transition-state theory on ωB97M-V//r2SCAN+rVV10 gives the reaction SiH4 → SiH3* + H* on dried amorphous SiO2, with strained, exposed Si and 1.4 free OH per nm² (1.45 nm² cell, gas at 10 Pa) (remark: r2SCAN+rVV10 missed its lab check on sticking probabilities; one patch of a glass that a learned potential made; the product can fall back, so it assumes a further step that takes 1 s; the slab has a lower form; with estimated vibrations) a base-10 logarithm of the per-site net rate in s⁻¹ at 150 °C, assuming no competing reactions of -1.1, a base-10 logarithm of the per-site net rate in s⁻¹ at 250 °C, assuming no competing reactions of -0.6, a base-10 logarithm of the per-site net rate in s⁻¹ at 350 °C, assuming no competing reactions of -0.7 and a base-10 logarithm of the per-site net rate in s⁻¹ at 450 °C, assuming no competing reactions of -2.1.
transition-state theory on r2SCAN+rVV10 predicts that the reaction C4H9S* → C4H9* + S* at a full inhibitor layer of butanethiol (bound by BuSH → C4H9S* + ½ H2; 5.7 per nm²) on bare Ru(0001) surface (1.57 nm² surface unit cell) (remark: this method missed its lab check on layers' densities and losses; the loss may only thin the layer; the product can fall back, so it assumes a further step that takes 1 s; the products may lie far above their lowest places) has a base-10 logarithm of the per-site net rate in s⁻¹ at 150 °C, assuming no competing reactions of -3.6, a base-10 logarithm of the per-site net rate in s⁻¹ at 250 °C, assuming no competing reactions of -2.9, a base-10 logarithm of the per-site net rate in s⁻¹ at 350 °C, assuming no competing reactions of -2.4 and a base-10 logarithm of the per-site net rate in s⁻¹ at 450 °C, assuming no competing reactions of -2.1.
transition-state theory on optB88-vdW//r2SCAN+rVV10 predicts that the reaction [C6H6N]* + Mo(C6H6)2 → [C6H6N]Mo(C6H6)* + C6H6 at a full inhibitor layer of aniline (bound by aniline + OH* → C6H6N* + H2O; 4.5 per nm²), less one molecule per cell, on amorphous Al2O3 with 7.2 OH/nm² (surface cell area 1.11 nm², p = 10 Pa) (remark: not checked against measurements; a structure isn't fully relaxed; from a constrained structure, not a true saddle; one patch of a glass that a learned potential made; the slab has a lower form; the true top may be higher; with estimated vibrations) has a base-10 logarithm of the per-site net rate in s⁻¹ at 150 °C, assuming no competing reactions of -18.2, a base-10 logarithm of the per-site net rate in s⁻¹ at 250 °C, assuming no competing reactions of -14.5 and a base-10 logarithm of the per-site net rate in s⁻¹ at 350 °C, assuming no competing reactions of -12.0.
transition-state theory on rev-vdW-DF2//r2SCAN+rVV10 gives the reaction Mo(PhEt)2 → C16H19Mo* + H* (by C-H scission; Mo(PhEt)2 = bis(ethylbenzene)molybdenum) at a full inhibitor layer of acetic acid (bound by AcOH → C2H3O2* + ½ H2; 7.4 per nm²), less one molecule per cell, on bare W(110) (1.48 nm² cell, gas at 10 Pa) (remark: not checked against measurements; an unconfirmed saddle; assumes that the H is carried off; with estimated vibrations) a base-10 logarithm of the per-site net rate in s⁻¹ at 150 °C, assuming no competing reactions of -19.6, a base-10 logarithm of the per-site net rate in s⁻¹ at 250 °C, assuming no competing reactions of -16.4 and a base-10 logarithm of the per-site net rate in s⁻¹ at 350 °C, assuming no competing reactions of -14.2.
transition-state theory on r2SCAN+rVV10 gives the reaction Mo(NMe2)4 → Mo(NMe2)3* + NMe2* (Mo(NMe2)4 = tetrakis(dimethylamido)molybdenum) at a full inhibitor layer of butanethiol (bound by BuSH → C4H9S* + ½ H2; 5.9 per nm²), less one molecule per cell, on bare Mo(110) (1.54 nm² cell, gas at 10 Pa) (remark: not checked against measurements; from a constrained structure, not a true saddle; its electronic state is in doubt; the final products' energy is unknown; with estimated vibrations) a base-10 logarithm of the per-site net rate in s⁻¹ at 150 °C, assuming no competing reactions of -72.2, a base-10 logarithm of the per-site net rate in s⁻¹ at 250 °C, assuming no competing reactions of -59.4 and a base-10 logarithm of the per-site net rate in s⁻¹ at 350 °C, assuming no competing reactions of -50.7.
transition-state theory on rev-vdW-DF2//r2SCAN+rVV10 gives the reaction MeSH → SMe* + H* (by S-H scission, opening one of the surface's Si-N bonds; MeSH = methanethiol) on amorphous Si3N4 film surface with NH2 and NH site densities of 4.3 and 4.3 nm⁻², respectively (surface cell area 1.16 nm², p = 10 Pa) (remark: this method missed its lab check on sticking probabilities; its edge-sharing tetrahedra may be unusually reactive; one patch of a glass that a learned potential made; the product can fall back, so it assumes a further step that takes 1 s; the slab has a lower form; with estimated vibrations) a base-10 logarithm of the per-site net rate in s⁻¹ at 150 °C, assuming no competing reactions of -6.9, a base-10 logarithm of the per-site net rate in s⁻¹ at 250 °C, assuming no competing reactions of -7.9, a base-10 logarithm of the per-site net rate in s⁻¹ at 350 °C, assuming no competing reactions of -8.6 and a base-10 logarithm of the per-site net rate in s⁻¹ at 450 °C, assuming no competing reactions of -9.1.
transition-state theory on rev-vdW-DF2//r2SCAN+rVV10 gives the reaction HfCl4 → HfCl3* + Cl* at a full inhibitor layer of butanethiol (bound by BuSH → C4H9S* + ½ H2; 5.4 per nm²), less one molecule per cell, on bare Pt(111) (1.67 nm² cell, gas at 10 Pa) (remark: not checked against measurements; from a constrained structure, not a true saddle; the inhibitors move aside, over an unknown barrier; the product can fall back, so it assumes a further step that takes 1 s; the top may be a constrained point on the way into the layer; with estimated vibrations) a base-10 logarithm of the per-site net rate in s⁻¹ at 150 °C, assuming no competing reactions of -6.2, a base-10 logarithm of the per-site net rate in s⁻¹ at 250 °C, assuming no competing reactions of -7.4 and a base-10 logarithm of the per-site net rate in s⁻¹ at 350 °C, assuming no competing reactions of -8.1.
transition-state theory on HSE06-D3(BJ)//r2SCAN+rVV10 gives the reaction O-[C5H13O2Si]* + Hf(NMe2)4 → O-Hf(NMe2)3* + [C5H13O2Si]NMe2 (Hf(NMe2)4 = tetrakis(dimethylamido)hafnium) at a full inhibitor layer of trimethoxy(propyl)silane (bound by Si(nPr)(OMe)3 + H* → SiC5H13O2* + CH4O; 1.6 per nm²), less one molecule per cell, on amorphous Ta2O5 with 4.7 OH/nm² (surface cell area 1.27 nm², p = 10 Pa) (remark: not checked against measurements; from a constrained structure, not a true saddle; one patch of a glass that a learned potential made; other bonds change too; the slab has a lower form; with estimated vibrations) a base-10 logarithm of the per-site net rate in s⁻¹ at 150 °C, assuming no competing reactions of -15.8, a base-10 logarithm of the per-site net rate in s⁻¹ at 250 °C, assuming no competing reactions of -14.1 and a base-10 logarithm of the per-site net rate in s⁻¹ at 350 °C, assuming no competing reactions of -12.9.
transition-state theory on ωB97M-V//r2SCAN+rVV10 predicts that the reaction [C4H10O3P]H* + Ru(EtCp)2 → [C4H10O3P]Ru(EtCp)* + EtCpH (Ru(EtCp)2 = bis(ethylcyclopentadienyl)ruthenium) at a full inhibitor layer of butylphosphonic acid (bound by BuPO3H2 + OH* → PC4H10O3* + H2O; 3.3 per nm²) on amorphous HfO2 with 6.7 OH/nm² (surface cell area 1.19 nm², p = 10 Pa) (remark: not checked against measurements; from a constrained structure, not a true saddle; one patch of a glass that a learned potential made; with estimated vibrations) has a base-10 logarithm of the per-site net rate in s⁻¹ at 150 °C, assuming no competing reactions of -26.9, a base-10 logarithm of the per-site net rate in s⁻¹ at 250 °C, assuming no competing reactions of -22.2 and a base-10 logarithm of the per-site net rate in s⁻¹ at 350 °C, assuming no competing reactions of -18.9.
transition-state theory on rev-vdW-DF2//r2SCAN+rVV10 predicts that the reaction Ru(tmm)(CO)3 → Ru(tmm)(CO)2* + CO (Ru(tmm)(CO)3 = tricarbonyl(trimethylenemethane)ruthenium) at a full inhibitor layer of acetylacetone (enol) (bound by Hacac + OH* → C5H7O2* + H2O; 3.0 per nm²), less one molecule per cell, on hydroxylated monoclinic ZrO2(-111), with 4.5 bridging OH per nm² (1.33 nm² cell, gas at 10 Pa) (remark: not checked against measurements; a spectator ligand has slipped on or left its metal; the reference layer relaxed to a lower form; with estimated vibrations) has a base-10 logarithm of the per-site net rate in s⁻¹ at 150 °C, assuming no competing reactions of -20.7, a base-10 logarithm of the per-site net rate in s⁻¹ at 250 °C, assuming no competing reactions of -16.9 and a base-10 logarithm of the per-site net rate in s⁻¹ at 350 °C, assuming no competing reactions of -14.3.
transition-state theory on r2SCAN+rVV10 gives the reaction O-H* + HfCp2Me2 → O-Hf(C5H5)2Me* + CH4 (HfCp2Me2 = bis(cyclopentadienyl)dimethylhafnium) on Cu2O(100) with 5.6 bridging OH per nm² (a model of copper's native oxide) (1.43 nm² cell, gas at 10 Pa) (remark: this method missed its lab check on sticking probabilities) a base-10 logarithm of the per-site net rate in s⁻¹ at 150 °C, assuming no competing reactions of 4.0, a base-10 logarithm of the per-site net rate in s⁻¹ at 250 °C, assuming no competing reactions of 3.3, a base-10 logarithm of the per-site net rate in s⁻¹ at 350 °C, assuming no competing reactions of 2.4 and a base-10 logarithm of the per-site net rate in s⁻¹ at 450 °C, assuming no competing reactions of 1.7.
transition-state theory on rev-vdW-DF2//r2SCAN+rVV10 predicts that the reaction C5H7O2* + H2O → Hacac + OH* at a full inhibitor layer of acetylacetone (enol) (bound by Hacac → C5H7O2* + ½ H2; 3.4 per nm²) on clean (100)-oriented TiN surface (surface cell area 1.78 nm², p = 10 Pa) (remark: r2SCAN+rVV10 missed its lab check on layers' densities and losses; no saddle was found) has a base-10 logarithm of the per-site net rate in s⁻¹ at 150 °C, assuming no competing reactions of -0.4, a base-10 logarithm of the per-site net rate in s⁻¹ at 250 °C, assuming no competing reactions of 1.0, a base-10 logarithm of the per-site net rate in s⁻¹ at 350 °C, assuming no competing reactions of 1.4 and a base-10 logarithm of the per-site net rate in s⁻¹ at 450 °C, assuming no competing reactions of 1.5.
transition-state theory on r2SCAN+rVV10 gives the reaction Hf(MeCp)2Me2 → Hf(MeCp)2Me* + Me* (Hf(MeCp)2Me2 = dimethylbis(methylcyclopentadienyl)hafnium) on model native oxide of W: a-WO3, 4.1 OH nm⁻² (surface cell area 1.46 nm², p = 10 Pa) (remark: this method missed its lab check on sticking probabilities; one patch of a glass that a learned potential made; the product can fall back, so it assumes a further step that takes 1 s; with estimated vibrations) a base-10 logarithm of the per-site net rate in s⁻¹ at 150 °C, assuming no competing reactions of -0.3, a base-10 logarithm of the per-site net rate in s⁻¹ at 250 °C, assuming no competing reactions of -1.9, a base-10 logarithm of the per-site net rate in s⁻¹ at 350 °C, assuming no competing reactions of -4.0 and a base-10 logarithm of the per-site net rate in s⁻¹ at 450 °C, assuming no competing reactions of -5.5.
transition-state theory on optB88-vdW//r2SCAN+rVV10 predicts that the reaction O-H* + Hf(NMe2)4 → O-Hf(NMe2)3* + HNMe2 (Hf(NMe2)4 = tetrakis(dimethylamido)hafnium) at a full inhibitor layer of aniline (bound by aniline + OH* → C6H6N* + H2O; 2.7 per nm²) on Mo native oxide, modeled as a-MoO3 with 4.1 OH/nm² (surface cell area 1.46 nm², p = 10 Pa) (remark: not checked against measurements; a structure isn't fully relaxed; from a constrained structure, not a true saddle; its electronic state is in doubt; one patch of a glass that a learned potential made; with estimated vibrations) has a base-10 logarithm of the per-site net rate in s⁻¹ at 150 °C, assuming no competing reactions of -1.6, a base-10 logarithm of the per-site net rate in s⁻¹ at 250 °C, assuming no competing reactions of 1.2 and a base-10 logarithm of the per-site net rate in s⁻¹ at 350 °C, assuming no competing reactions of 2.1.
transition-state theory on rev-vdW-DF2//r2SCAN+rVV10 gives the reaction SiH2(NEt2)2 → SiH(NEt2)2* + H* (SiH2(NEt2)2 = bis(diethylamino)silane) on bare Cu(111) (1.48 nm² cell, gas at 10 Pa) (remark: this method missed its lab check on sticking probabilities; assumes that the H is carried off) a base-10 logarithm of the per-site net rate in s⁻¹ at 150 °C, assuming no competing reactions of 4.3, a base-10 logarithm of the per-site net rate in s⁻¹ at 250 °C, assuming no competing reactions of 4.2, a base-10 logarithm of the per-site net rate in s⁻¹ at 350 °C, assuming no competing reactions of 4.2 and a base-10 logarithm of the per-site net rate in s⁻¹ at 450 °C, assuming no competing reactions of 4.1.
transition-state theory on HSE06-D3(BJ)//r2SCAN+rVV10 gives the reaction Hf(NMe2)4 → Hf(NMe2)3* + NMe2* (Hf(NMe2)4 = tetrakis(dimethylamido)hafnium) on amorphous InGaZnO4 with 6.9 OH/nm² (surface cell area 1.16 nm², p = 10 Pa) (remark: r2SCAN+rVV10 missed its lab check on sticking probabilities; a lower, reacted state exists; crowded by its periodic images; one patch of a glass that a learned potential made; the product can fall back, so it assumes a further step that takes 1 s; the saddle may be that of another motion; the slab has a lower form; with estimated vibrations) a base-10 logarithm of the per-site net rate in s⁻¹ at 150 °C, assuming no competing reactions of -11.3, a base-10 logarithm of the per-site net rate in s⁻¹ at 250 °C, assuming no competing reactions of -9.2, a base-10 logarithm of the per-site net rate in s⁻¹ at 350 °C, assuming no competing reactions of -7.8 and a base-10 logarithm of the per-site net rate in s⁻¹ at 450 °C, assuming no competing reactions of -7.5.
transition-state theory on rev-vdW-DF2//r2SCAN+rVV10 gives the reaction Ge2H6 → GeH3* + GeH3* on Ge(100)-(2×1), with one H on each dimer atom (1.28 nm² cell, gas at 10 Pa) (remark: this method missed its lab check on sticking probabilities; with estimated vibrations) a base-10 logarithm of the per-site net rate in s⁻¹ at 150 °C, assuming no competing reactions of -23.0, a base-10 logarithm of the per-site net rate in s⁻¹ at 250 °C, assuming no competing reactions of -18.5, a base-10 logarithm of the per-site net rate in s⁻¹ at 350 °C, assuming no competing reactions of -15.5 and a base-10 logarithm of the per-site net rate in s⁻¹ at 450 °C, assuming no competing reactions of -13.2.
transition-state theory on ωB97M-V//r2SCAN+rVV10 predicts that the reaction N-H* + SnCl4 → N-SnCl3* + HCl on amorphous Si2N2O slab bearing NH2 (1.7 nm⁻²), OH (3.4 nm⁻²) and NH (3.4 nm⁻²) (surface cell area 1.18 nm², p = 10 Pa) (remark: r2SCAN+rVV10 missed its lab check on sticking probabilities; a higher saddle may lie on the way; an upper limit; its edge-sharing tetrahedra may be unusually reactive; one patch of a glass that a learned potential made; the slab has a lower form) has a base-10 logarithm of the per-site net rate in s⁻¹ at 150 °C, assuming no competing reactions of 2.3, a base-10 logarithm of the per-site net rate in s⁻¹ at 250 °C, assuming no competing reactions of 1.9, a base-10 logarithm of the per-site net rate in s⁻¹ at 350 °C, assuming no competing reactions of 1.4 and a base-10 logarithm of the per-site net rate in s⁻¹ at 450 °C, assuming no competing reactions of 1.1.